Relaxed structures from a DFT study of Y on Ga's site at the threading mixed (a+c) dislocation in GaN (P63mc)

They can include metastable forms and reference structures, such as a clean host or a free molecule. Learned potentials proposed many of the starting structures, and made any amorphous part.

The defect in the dipole's cell (Ga335N336Y, charge +1, net moment 1 μB), relaxed in r2SCAN:
672
Lattice="19.2073 -19.3712 2.4399 18.9034 19.3712 -3.2153 0 0 10.3674" pbc="T T T"
N 21.718 9.214 -1.774
N 16.991 11.969 -1.836
N 23.348 11.997 -1.792
N 15.586 14.811 -1.755
N 20.19 11.977 -1.745
N 18.774 14.758 -1.635
N 21.944 14.762 -1.627
Ga 28.034 7.467 -1.527
Ga 13.707 10.104 -1.498
Ga 15.306 7.263 -1.359
Ga 26.45 10.174 -1.382
N 20.644 17.535 -1.419
N 17.476 17.561 -1.423
Ga 15.389 12.915 -1.268
Ga 24.908 7.434 -1.213
Ga 16.914 10.096 -1.248
Ga 23.304 10.163 -1.181
Ga 24.945 12.922 -1.186
Ga 26.608 4.732 -1.15
Ga 18.553 7.339 -1.131
Ga 21.756 7.39 -1.086
Ga 20.126 10.128 -1.138
Ga 18.602 12.889 -1.105
Ga 21.79 12.907 -1.081
Ga 17.211 15.685 -0.964
Ga 20.33 4.611 -0.914
Ga 23.497 4.66 -0.949
Ga 20.39 15.671 -0.921
Ga 28.6 2.11 -0.812
Ga 25.432 1.948 -0.71
Ga 19.098 18.448 -0.7
Ga 35.346 0.966 -0.629
Ga 32.198 1.254 -0.624
Ga 19.134 1.822 -0.626
Ga 22.288 1.873 -0.642
Ga 27.291 -0.743 -0.4
N 32.598 4.816 -0.416
Ga 24.187 -0.875 -0.339
N 7.081 4.641 -0.27
Ga 12.849 0.536 -0.124
Ga 34.175 3.782 -0.132
N 10.357 4.572 -0.097
Ga 26.184 -3.637 0.008
Ga 9.883 0.841 0.036
Ga 6.735 0.914 0.045
N 8.863 7.392 -0.044
Ga 3.573 0.921 0.057
N 10.527 10.193 0.134
Y 29.723 -3.355 0.161
N 29.525 4.836 0.229
N 12.123 7.313 0.246
N 31.678 -4.55 0.313
Ga 16.789 -3.799 0.311
Ga 5.445 3.696 0.271
Ga 8.655 3.662 0.342
Ga 28.011 -6.357 0.371
N 13.728 4.396 0.422
N 27.968 7.49 0.413
Ga 7.209 6.466 0.467
N 13.733 10.153 0.47
Ga 11.929 3.569 0.57
Ga 31.189 4.205 0.626
N 15.335 7.267 0.612
N 26.402 10.195 0.562
N 12.205 -4.767 0.718
Ga 10.427 6.406 0.66
N 24.887 7.425 0.733
N 16.925 10.112 0.716
N 15.385 12.949 0.695
Ga 15.4 -6.584 0.824
N 26.585 4.698 0.793
N 18.568 7.325 0.831
N 20.119 10.133 0.819
N 23.279 10.171 0.769
N 24.896 12.953 0.762
N 10.646 -7.43 0.872
Ga 31.359 -6.404 0.862
N 17.128 4.496 0.932
Ga 29.593 6.644 0.858
N 21.759 7.376 0.867
Ga 12.084 9.189 0.903
N 18.581 12.912 0.854
N 21.755 12.931 0.872
N 33.516 -1.695 1.025
N 20.36 4.579 1.045
N 23.518 4.625 1.002
Ga 13.676 6.277 1.039
Ga 28.014 9.294 1.046
N 17.14 15.717 0.994
N 20.333 15.704 1.034
N 28.715 2.014 1.15
Ga 13.712 12.029 1.133
N 7.555 -7.38 1.228
Ga 13.847 -4.057 1.178
N 30.398 -1.209 1.152
N 25.513 1.878 1.248
Ga 15.29 9.154 1.218
Ga 12.279 -6.578 1.324
N 9.229 -4.661 1.262
Ga 33.217 -3.599 1.311
N 35.35 1.007 1.329
N 32.168 1.255 1.328
N 19.167 1.778 1.333
N 22.335 1.835 1.316
Ga 26.495 6.545 1.296
Ga 24.878 9.257 1.333
N 19.041 18.489 1.254
N 16.009 1.635 1.352
Ga 28.176 3.847 1.374
Ga 16.958 6.388 1.415
Ga 18.52 9.191 1.419
Ga 16.95 11.968 1.382
Ga 23.346 11.996 1.442
Ga 15.457 14.781 1.446
Ga 10.693 -9.23 1.485
N 6.169 -4.603 1.495
Ga 23.368 6.484 1.511
Ga 21.721 9.226 1.457
Ga 20.169 11.974 1.482
N 11.202 -1.982 1.562
N 24.242 -0.921 1.615
N 27.41 -0.869 1.574
Ga 15.594 3.507 1.585
Ga 20.191 6.447 1.55
Ga 18.718 14.739 1.585
Ga 21.914 14.748 1.603
N 8.062 -1.845 1.684
N 14.761 -1.367 1.701
N 17.9 -1.058 1.718
N 21.077 -0.964 1.655
Ga 18.806 3.648 1.743
Ga 25.128 3.738 1.664
Ga 9.167 -6.497 1.772
Ga 10.833 -3.819 1.845
N 4.903 -1.828 1.765
Ga 35.152 -0.88 1.754
Ga 32.04 -0.664 1.841
N 12.832 0.569 1.805
Ga 21.992 3.699 1.76
N 34.121 3.825 1.8
Ga 17.428 17.528 1.797
Ga 20.607 17.513 1.807
N 23.03 -3.709 1.94
N 19.871 -3.749 2.014
N 26.255 -3.68 1.981
N 3.595 0.945 2.012
N 6.758 0.943 2
N 9.898 0.885 1.988
Ga 23.973 0.955 2.028
Ga 27.191 1.037 1.953
N 23.069 -14.726 2.128
Ga 7.773 -3.704 2.133
Ga 17.666 0.829 2.101
Ga 20.804 0.911 2.07
Ga 30.484 1.902 2.109
Ga 33.836 1.961 2.11
N 19.899 -14.723 2.19
N 21.622 -6.488 2.186
N 24.816 -6.461 2.174
N 16.77 -3.883 2.247
Ga 14.653 0.576 2.249
N 5.469 3.722 2.228
N 21.629 -11.982 2.271
N 24.826 -11.973 2.261
N 23.269 -9.226 2.265
N 26.485 -9.21 2.337
N 28.051 -6.439 2.343
Ga 4.644 -3.687 2.26
Ga 25.877 -1.794 2.34
N 8.685 3.701 2.305
N 16.783 -14.66 2.376
N 18.474 -11.97 2.424
N 20.093 -9.248 2.355
N 18.475 -6.538 2.365
N 29.599 -3.708 2.398
Ga 19.549 -1.884 2.433
Ga 22.71 -1.837 2.373
Ga 29.044 -1.738 2.393
Ga 12.879 -1.4 2.405
Ga 9.708 -1.001 2.387
N 31.043 3.794 2.445
N 7.232 6.49 2.427
Ga 19.615 -18.452 2.53
Ga 16.389 -2.036 2.528
Ga 3.357 -0.921 2.497
Ga 6.526 -0.927 2.456
N 11.961 3.597 2.529
N 16.941 -9.253 2.608
N 10.463 6.43 2.627
Ga 21.477 -15.685 2.727
N 15.345 -11.924 2.732
Ga 21.487 -4.622 2.684
Ga 24.665 -4.583 2.661
Ga 11.564 1.698 2.72
Ga 2.047 1.846 2.738
Ga 8.386 1.819 2.732
Ga 5.215 1.853 2.718
Ga 18.34 -15.679 2.834
Ga 23.235 -7.371 2.845
N 15.341 -6.558 2.762
N 31.355 -6.341 2.813
Ga 27.923 -4.558 2.826
Ga 32.688 4.673 2.847
N 29.542 6.557 2.795
Ga 20.063 -12.92 2.939
Ga 23.221 -12.91 2.858
Ga 21.696 -10.155 2.938
Ga 24.87 -10.132 2.922
Ga 20.088 -7.411 2.946
Ga 26.43 -7.344 2.914
Ga 18.386 -4.683 2.851
N 12.115 9.194 2.876
N 13.79 -9.235 2.997
N 13.727 -3.778 2.996
Ga 7.099 4.615 2.952
N 13.734 6.293 3.017
N 27.97 9.256 2.986
Ga 18.553 -10.163 3.111
Ga 28.082 -10.122 3.06
Ga 10.359 4.529 3.115
N 13.722 12.064 3.103
Ga 16.942 -12.885 3.165
N 12.205 -11.885 3.181
Ga 16.97 -7.436 3.226
Ga 29.674 -7.299 3.19
N 26.445 6.498 3.239
Ga 8.85 7.379 3.173
N 15.315 9.163 3.188
N 12.216 -6.523 3.264
Ga 15.318 -4.719 3.321
N 33.094 -3.569 3.269
N 28.09 3.754 3.316
N 24.853 9.239 3.279
Ga 10.489 10.193 3.35
N 16.963 11.989 3.35
Ga 15.42 -10.131 3.433
N 10.636 -9.199 3.426
Ga 31.275 -4.424 3.392
N 16.981 6.374 3.38
N 18.531 9.191 3.379
N 21.714 9.216 3.409
N 20.179 11.983 3.439
N 23.344 11.998 3.392
N 15.478 14.836 3.417
N 15.535 3.517 3.525
Ga 29.662 4.787 3.496
N 20.181 6.425 3.506
N 23.336 6.454 3.46
Ga 12.079 7.29 3.455
N 18.741 14.764 3.545
Ga 13.846 -12.766 3.572
N 25.06 3.694 3.608
N 21.932 14.763 3.556
Ga 13.842 -7.438 3.659
N 9.106 -6.458 3.715
N 35.093 -0.83 3.708
N 18.764 3.618 3.701
N 21.941 3.658 3.713
Ga 13.757 4.41 3.654
Ga 28.032 7.468 3.659
Ga 13.684 10.147 3.662
N 10.737 -3.736 3.78
N 32.047 -0.584 3.78
Ga 15.299 7.277 3.82
Ga 26.449 10.174 3.803
N 20.633 17.536 3.763
N 17.45 17.569 3.756
Ga 12.267 -10.092 3.852
N 27.07 1.005 3.902
N 30.296 1.402 3.942
Ga 16.902 10.108 3.932
Ga 15.353 12.939 3.912
Ga 12.352 -4.723 3.965
N 20.744 0.861 4.023
N 23.894 0.904 3.982
Ga 26.604 4.731 4.036
Ga 24.907 7.434 3.971
Ga 20.121 10.131 4.045
Ga 23.302 10.163 4.003
Ga 24.943 12.922 3.997
Ga 10.71 -7.407 4.117
N 7.703 -3.655 4.079
N 17.615 0.787 4.05
N 33.839 2.076 4.058
Ga 17.081 4.548 4.144
Ga 18.549 7.345 4.051
Ga 21.755 7.391 4.096
Ga 18.588 12.894 4.077
Ga 21.784 12.908 4.103
N 4.584 -3.648 4.21
Ga 33.439 -1.749 4.21
N 14.614 0.547 4.182
Ga 23.497 4.657 4.233
Ga 17.173 15.696 4.201
N 22.644 -1.89 4.325
N 25.795 -1.843 4.292
N 28.925 -1.705 4.307
N 12.823 -1.328 4.34
N 9.647 -0.949 4.346
Ga 20.328 4.612 4.268
Ga 20.375 15.672 4.259
N 19.493 -1.941 4.387
N 6.464 -0.881 4.411
Ga 28.569 2.104 4.377
N 19.63 -18.424 4.486
Ga 7.577 -7.376 4.47
Ga 9.257 -4.686 4.506
N 16.384 -2.116 4.478
N 3.298 -0.88 4.451
Ga 22.287 1.871 4.54
Ga 25.433 1.934 4.462
Ga 19.089 18.45 4.481
N 21.428 -4.667 4.635
N 24.615 -4.621 4.619
Ga 30.295 -0.468 4.64
Ga 35.34 0.961 4.554
Ga 32.229 1.229 4.572
Ga 15.983 1.71 4.574
Ga 19.133 1.822 4.556
N 21.49 -15.662 4.681
Ga 6.158 -4.617 4.732
N 11.5 1.783 4.678
N 1.995 1.887 4.691
N 5.168 1.893 4.673
N 8.345 1.868 4.689
N 18.334 -15.652 4.783
N 23.23 -12.892 4.813
N 23.215 -7.389 4.801
N 18.306 -4.745 4.796
N 27.858 -4.554 4.79
Ga 11.148 -2.07 4.795
Ga 24.188 -0.881 4.842
Ga 27.279 -0.754 4.786
N 32.558 4.771 4.774
N 20.05 -12.907 4.888
N 21.68 -10.154 4.889
N 24.879 -10.123 4.88
N 20.041 -7.434 4.893
N 26.443 -7.345 4.88
Ga 8.028 -1.879 4.911
Ga 14.732 -1.285 4.938
Ga 17.875 -0.997 4.94
Ga 21.041 -0.925 4.881
N 7.08 4.643 4.914
N 28.111 -10.111 5.027
Ga 4.871 -1.851 4.993
N 16.899 -12.878 5.107
N 18.513 -10.17 5.056
Ga 12.849 0.536 5.059
Ga 34.165 3.772 5.055
N 10.355 4.573 5.086
N 8.865 7.4 5.141
Ga 18.092 -17.515 5.244
N 16.898 -7.475 5.169
N 29.713 -7.285 5.167
Ga 19.85 -3.712 5.247
Ga 22.987 -3.677 5.164
Ga 26.163 -3.623 5.199
Ga 9.882 0.842 5.22
Ga 3.57 0.92 5.241
Ga 6.733 0.914 5.229
N 15.199 -4.813 5.258
N 10.536 10.216 5.324
Ga 19.949 -14.76 5.425
Ga 23.104 -14.752 5.358
N 15.354 -10.167 5.375
Ga 21.618 -6.464 5.418
Ga 24.793 -6.431 5.403
N 31.253 -4.356 5.413
Ga 29.377 -3.482 5.374
N 29.545 4.819 5.425
N 12.121 7.314 5.429
N 13.754 -12.861 5.511
Ga 21.657 -11.993 5.504
Ga 24.836 -11.979 5.488
Ga 23.272 -9.217 5.495
Ga 16.789 -3.8 5.494
Ga 5.444 3.697 5.454
Ga 8.654 3.663 5.526
Ga 16.846 -14.726 5.613
Ga 20.116 -9.243 5.592
Ga 26.471 -9.194 5.559
N 13.766 -7.478 5.599
Ga 18.493 -6.512 5.606
Ga 28.012 -6.382 5.573
N 13.725 4.396 5.604
N 27.975 7.485 5.597
N 13.746 10.127 5.636
Ga 18.52 -11.995 5.663
Ga 7.21 6.471 5.651
N 26.405 10.192 5.746
N 12.205 -10.132 5.791
Ga 11.928 3.569 5.753
Ga 10.427 6.407 5.844
N 15.337 7.259 5.792
Ga 16.983 -9.27 5.851
N 12.204 -4.767 5.902
Ga 31.178 4.096 5.868
N 24.886 7.428 5.916
N 16.928 10.108 5.898
N 15.404 12.953 5.888
N 24.899 12.952 5.945
Ga 15.398 -11.978 5.978
Ga 15.398 -6.585 6.008
Ga 31.278 -6.284 5.959
N 26.58 4.709 5.976
Ga 29.602 6.63 6.045
N 18.567 7.323 6.014
N 21.756 7.379 6.049
N 20.121 10.133 6.001
N 23.28 10.172 5.952
N 18.593 12.913 6.037
N 10.645 -7.431 6.056
N 17.126 4.494 6.114
Ga 12.085 9.186 6.087
N 21.76 12.931 6.056
Ga 13.846 -9.265 6.242
N 33.459 -1.657 6.18
N 20.355 4.58 6.228
N 23.507 4.635 6.182
Ga 13.676 6.274 6.223
Ga 28.018 9.289 6.23
N 17.208 15.731 6.163
N 20.356 15.707 6.214
N 28.634 2.04 6.316
Ga 13.774 11.945 6.323
Ga 12.274 -11.922 6.424
N 7.553 -7.38 6.412
N 9.228 -4.661 6.445
Ga 13.847 -4.057 6.362
N 25.464 1.909 6.419
Ga 15.303 9.134 6.402
N 19.057 18.495 6.435
Ga 12.278 -6.578 6.508
Ga 33.12 -3.532 6.458
N 30.29 -0.445 6.545
N 35.355 1.022 6.515
N 32.25 1.352 6.497
N 16.006 1.634 6.535
N 19.16 1.778 6.515
N 22.317 1.841 6.497
Ga 26.495 6.552 6.48
Ga 24.879 9.259 6.517
Ga 28.175 3.864 6.565
Ga 16.96 6.383 6.599
Ga 18.524 9.187 6.602
Ga 21.722 9.226 6.641
Ga 16.972 11.958 6.568
Ga 23.35 11.995 6.626
Ga 15.599 14.784 6.65
Ga 10.694 -9.231 6.669
N 6.165 -4.603 6.679
N 11.201 -1.983 6.745
N 27.264 -0.759 6.707
Ga 20.191 6.447 6.734
Ga 23.365 6.49 6.694
Ga 20.177 11.971 6.666
N 21.063 -0.962 6.837
N 24.207 -0.908 6.796
Ga 15.594 3.506 6.77
Ga 25.114 3.759 6.846
Ga 18.76 14.738 6.772
Ga 21.928 14.747 6.787
N 4.899 -1.829 6.948
N 8.059 -1.846 6.868
N 14.758 -1.369 6.884
N 17.894 -1.059 6.902
Ga 35.136 -0.863 6.933
Ga 18.803 3.648 6.926
Ga 21.985 3.703 6.944
Ga 9.167 -6.498 6.956
Ga 10.832 -3.82 7.028
Ga 32.098 -0.573 7.043
N 12.83 0.568 6.989
N 34.141 3.864 6.988
Ga 17.457 17.537 6.987
Ga 20.619 17.514 6.992
N 23.008 -3.706 7.12
Ga 27.11 1.105 7.145
N 18.041 -17.465 7.197
N 19.863 -3.75 7.197
N 26.182 -3.642 7.155
N 3.595 0.944 7.196
N 6.758 0.942 7.183
N 9.897 0.884 7.171
Ga 23.947 0.965 7.21
Ga 30.373 1.544 7.177
N 23.067 -14.725 7.312
Ga 7.771 -3.704 7.316
N 29.339 -3.406 7.329
Ga 17.662 0.828 7.285
Ga 20.793 0.912 7.254
Ga 33.86 2.012 7.312
N 19.895 -14.725 7.374
N 24.829 -11.967 7.446
N 23.27 -9.225 7.449
N 21.622 -6.489 7.37
N 24.819 -6.452 7.362
N 16.766 -3.884 7.431
Ga 4.639 -3.688 7.442
Ga 28.938 -1.475 7.358
Ga 14.651 0.575 7.433
N 5.469 3.722 7.412
N 21.628 -11.982 7.455
N 20.092 -9.251 7.539
N 26.493 -9.191 7.521
N 18.472 -6.541 7.549
N 28.074 -6.383 7.533
Ga 25.836 -1.763 7.537
N 8.685 3.7 7.488
N 16.772 -14.667 7.556
N 18.47 -11.974 7.607
Ga 19.541 -1.885 7.617
Ga 22.69 -1.835 7.556
Ga 12.877 -1.401 7.588
Ga 9.707 -1.001 7.57
Ga 6.524 -0.928 7.639
N 7.234 6.49 7.611
Ga 19.61 -18.455 7.713
Ga 16.385 -2.038 7.712
Ga 3.352 -0.922 7.68
N 11.961 3.596 7.712
N 31.056 3.771 7.684
N 16.936 -9.26 7.792
N 10.463 6.427 7.81
Ga 21.475 -15.685 7.91
N 15.331 -11.941 7.918
N 15.34 -6.561 7.946
Ga 21.476 -4.623 7.869
Ga 24.634 -4.575 7.85
Ga 11.563 1.697 7.904
Ga 2.048 1.846 7.921
Ga 8.385 1.818 7.916
Ga 5.214 1.852 7.901
Ga 18.334 -15.681 8.017
Ga 23.222 -12.907 8.041
Ga 23.237 -7.37 8.029
N 31.418 -6.352 7.957
Ga 18.382 -4.686 8.035
Ga 27.852 -4.475 7.972
Ga 32.675 4.692 8.019
N 29.542 6.561 7.98
Ga 20.061 -12.921 8.122
Ga 21.697 -10.154 8.122
Ga 24.876 -10.123 8.105
Ga 20.087 -7.413 8.13
Ga 26.446 -7.32 8.102
Ga 7.1 4.615 8.136
N 12.123 9.187 8.059
Ga 28.087 -10.11 8.244
N 13.788 -9.238 8.181
N 13.727 -3.779 8.18
N 13.736 6.288 8.201
N 27.97 9.256 8.169
Ga 16.936 -12.891 8.348
Ga 18.551 -10.166 8.294
Ga 10.359 4.527 8.298
N 13.781 11.985 8.291
N 12.203 -11.889 8.362
Ga 16.968 -7.442 8.41
Ga 29.693 -7.268 8.381
N 12.216 -6.525 8.447
N 33.27 -3.527 8.422
N 26.445 6.5 8.423
Ga 8.851 7.378 8.356
N 15.332 9.137 8.373
Ga 15.316 -4.722 8.505
N 28.09 3.759 8.505
N 24.854 9.239 8.463
Ga 10.493 10.19 8.529
Ga 15.413 -10.143 8.617
N 10.638 -9.202 8.61
N 16.987 6.365 8.564
N 23.336 6.456 8.644
Ga 12.08 7.284 8.639
N 18.54 9.182 8.563
N 15.537 3.514 8.71
Ga 29.679 4.772 8.652
N 20.184 6.423 8.69
Ga 13.828 -12.8 8.753
Ga 13.842 -7.441 8.843
Ga 31.889 -4.732 8.827
N 25.057 3.704 8.792
Ga 13.758 4.407 8.839
N 9.107 -6.459 8.898
N 35.124 -0.82 8.887
N 18.767 3.616 8.885
N 21.942 3.66 8.898
Ga 12.268 -10.098 9.037
N 10.738 -3.737 8.963
N 32.098 -0.58 8.968
Ga 12.352 -4.724 9.148
N 27.063 1.047 9.109
N 30.31 1.394 9.12
N 28.849 -1.539 9.236
N 17.616 0.787 9.234
N 20.745 0.863 9.208
N 23.895 0.913 9.168
Ga 10.712 -7.409 9.301
N 7.707 -3.655 9.262
N 33.836 2.084 9.268
Ga 17.084 4.544 9.33
N 4.593 -3.648 9.393
Ga 33.493 -1.719 9.443
N 14.614 0.546 9.365
N 22.644 -1.886 9.51
N 25.793 -1.824 9.495
N 12.824 -1.328 9.524
N 9.649 -0.949 9.53
N 19.493 -1.939 9.572
N 3.306 -0.879 9.633
N 6.468 -0.881 9.594
N 19.63 -18.423 9.669
Ga 7.58 -7.378 9.653
Ga 9.259 -4.687 9.689
N 16.384 -2.116 9.662
N 21.428 -4.664 9.82
N 24.608 -4.614 9.809
Ga 30.297 -0.482 9.756
Ga 15.983 1.709 9.759
N 21.492 -15.662 9.863
Ga 6.163 -4.618 9.915
N 27.841 -4.545 9.928
N 11.501 1.783 9.862
N 1.999 1.888 9.875
N 5.17 1.892 9.856
N 8.347 1.867 9.872
N 18.339 -15.646 9.966
N 23.232 -12.892 9.995
N 23.218 -7.388 9.984
N 18.307 -4.743 9.979
Ga 11.15 -2.071 9.979
N 20.054 -12.904 10.071
N 21.683 -10.152 10.073
N 24.882 -10.123 10.063
N 20.044 -7.432 10.077
N 26.449 -7.348 10.063
Ga 8.031 -1.88 10.095
Ga 14.732 -1.285 10.123
Ga 17.875 -0.996 10.125
Ga 21.041 -0.923 10.066
N 18.517 -10.164 10.239
N 28.115 -10.11 10.21
Ga 4.876 -1.851 10.177
N 16.908 -12.864 10.29
Ga 18.098 -17.51 10.427
N 16.9 -7.471 10.352
N 29.742 -7.269 10.352
N 15.2 -4.812 10.442
Ga 19.851 -3.71 10.431
Ga 22.987 -3.673 10.351
Ga 23.105 -14.752 10.541
Ga 19.953 -14.757 10.608
N 15.358 -10.158 10.557
Ga 21.62 -6.462 10.601
Ga 24.797 -6.429 10.582
N 13.761 -12.839 10.691
Ga 21.66 -11.992 10.687
Ga 24.837 -11.979 10.671
Ga 23.275 -9.216 10.678
Ga 26.473 -9.194 10.742
Ga 16.86 -14.707 10.799
Ga 18.527 -11.987 10.847
Ga 20.12 -9.24 10.775
N 13.767 -7.476 10.783
Ga 18.495 -6.51 10.789
N 12.205 -10.129 10.976
Ga 16.986 -9.265 11.033
Ga 15.403 -11.968 11.157
Ga 13.847 -9.263 11.424
Ga 12.274 -11.921 11.605
N 18.046 -17.46 12.381
